Computed values

crystal & system & theory & remark & F 1s XPS BE shift (ref. F bonded to F in F$_2$ gas, adsorbate-free surface WF added) [eV] \\
\hline
adsorbate-free Pt(111) & F atom (bonded to Pt of the surface; one of 2 alike) of reacted F2 (split into 2 × F (on Pt)), coverage 0.94 per nm² & PBEsol ΔSCF on r²SCAN+rVV10 geometries & not checked against measurements; other products may be lower & -9.57 \\